DFT results

MnCoSe2 (space group P-4m2), nanosheet, 3 layers | PBEsol+DMFT | largest lasting moment of a d shell in the paramagnet 2.807 μB | largest instantaneous moment of a d shell 3.245 μB
UPd2Si2 (space group Fmmm) | DFT (PBEsol) | lattice constant a 5.654 Å | lattice constant b 5.657 Å | lattice constant c 10.24 Å
fct CoPt, Co-site Hf (Hf_Co), 1 in 16 | DFT (PBEsol) | lattice constant a 2.673 Å | lattice constant c 3.702 Å | mean distance from the doped site to its 12 nearest neighbours 2.717 Å | change in volume per atom 2.085 %
Sm2Mo2C3 (space group C2/m) | HSE06 hybrid DFT | density of states within about 0.2 eV of the Fermi level 0.408 states/eV per atom | spin polarisation near the Fermi level 25.66 % | largest spin moment on one atom 5.066 μB
Mg3Y3Ir2Zn (space group P31m), Y-site Ta (Ta_Y), 1 in 9 | DFT-LDA (remark: doubtful: it includes the strain energy of another functional's geometry) | substitution energy 1.65 eV
AgAlSiTe4 (space group I-4) | HSE06 hybrid DFT | energy of formation -0.33 eV per atom
(110)-oriented YbPtSb surface (space group F-43m), 6.9 Å film | r2SCAN meta-GGA (remark: doubtful) | density of states within about 0.2 eV of the Fermi level 4.638 states/eV per atom
HgPH3 (space group P2_1/m), nanosheet, 3 layers | r2SCAN+rVV10 | computed band gap 2.06 eV
Pt7Cu (space group Fm-3m), Pt-site Sn (Sn_Pt) (next to 2 Cu and 10 Pt), 1 in 28 | r2SCAN+SOC (remark: doubtful: it includes the strain energy of another functional's geometry) | substitution energy -1.00 eV
ZrPtCuAl (space group F-43m) | mBEEF | density of states within about 0.4 eV of the Fermi level 0.366 states/eV per atom
HfCu2Al (space group P6_3/mmc), Al-site Si (Si_Al), 1 in 8 | HSE06 hybrid DFT (remark: doubtful: it includes the strain energy of another functional's geometry) | substitution energy 0.03 eV
Mg3Sc3CuGe2 (space group P31m), Sb substituting for Ge, 1 in 6 | r2SCAN meta-GGA | substitution energy 0.12 eV
LiCa2Y3S6 (space group C2/m) | WC | density of states within about 0.4 eV of the Fermi level 0.302 states/eV per atom | highest zone-centre vibration of the computed cell 298.6 cm⁻¹
ordered CaPd2P0.5As1.5 (space group P-4m2) | HSE06 hybrid DFT | density of states within about 0.4 eV of the Fermi level 0.374 states/eV per atom
MoRhCo2 (space group P3m1) | r2SCAN meta-GGA | energy of formation 0.11 eV per atom
Ti2VSe6 (space group C2/m) | r2SCAN+D3(BJ) | net moment 0.15 μB per atom
Hf2SnS5Se (space group Cm), nanosheet, 2 layers | rVV10 (remark: doubtful) | electron affinity 5.81 eV
Zr2Co2Al (space group P4/mbm), neutral O in an interstitial position (O_i), 30-atom cell, from the pure elements | DFT (PBEsol) | defect formation energy -3.10 eV
Ti5B3Si2 (space group C2/m) | r2SCAN meta-GGA | lattice constant a 5.445 Å | lattice constant b 3.150 Å | lattice constant c 15.77 Å | density 4.052 g/cm³ | mean distance to the nearest neighbour 2.303 Å | mean distance from B to its 6 nearest neighbours 2.218 Å
(010)-oriented LaCu2F6 surface (space group C2/m), 4.1 Å film | HSE06 hybrid DFT (remark: doubtful: it includes the strain energy of another functional's geometry) | surface energy 0.30 J/m²
Hf2TiSnS8 (space group P3m1), neutral Sn on the S site (Sn_S) (site 8 of 8), 36-atom cell, from the pure elements | rVV10 | defect formation energy 3.63 eV
(010)-oriented Cs2ZnSi surface (space group Cmcm), 19.4 Å film | r2SCAN meta-GGA | surface energy 0.39 J/m²
(101)-oriented TaSn2 surface (space group I4/mcm), 8.6 Å film | MS-PBEl (remark: doubtful: it includes the strain energy of another functional's geometry) | surface energy 1.17 J/m²
(010)-oriented NbW surface (space group Amm2), 11.2 Å film | r2SCAN meta-GGA | surface energy 3.46 J/m²
CaZn2TeO6 (space group R3), Zn-site Al (Al_Zn) (site 1 of 2), 1 in 8 | r2SCAN meta-GGA | lattice constant a 5.301 Å | lattice constant c 14.56 Å | mean distance from the doped site to its 3 nearest neighbours 1.849 Å | change in volume per atom 0.042 %
Ta3Nb2VAs3P3 (space group C2) | SCAN | computed gap between filled and empty levels 0.000 eV
AlB2-type TiB2 (space group P6/mmm), N substituting for B, 1 in 16 | DFT (PBEsol) | density of states within about 0.4 eV of the Fermi level 0.249 states/eV per atom
3R-Lu2CCl2, nanosheet, 2 layers | rev-vdW-DF2 | cleavage energy 0.23 J/m²
(010)-oriented ordered InP0.8Sb0.2 surface (space group Cm), 4.2 Å film | HSE06 hybrid DFT | ionization potential 5.65 eV
HfZr6In (space group P4/mmm) | r2SCAN meta-GGA | lattice constant a 4.476 Å | lattice constant c 9.127 Å
NaLa2NbO6 (space group R3), neutral Na on the La site (Na_La) (site 1 of 2), 30-atom cell | DD-r2SCANH (remark: doubtful) | computed widest gap near the Fermi level 3.470 eV
PtNi2Cu3 (space group R-3m), (0001) surface, 18.8 Å film | DFT (PBEsol) | density of states within about 0.2 eV of the Fermi level 0.969 states/eV per atom | spin polarisation near the Fermi level -49.90 % | largest spin moment on one atom 0.498 μB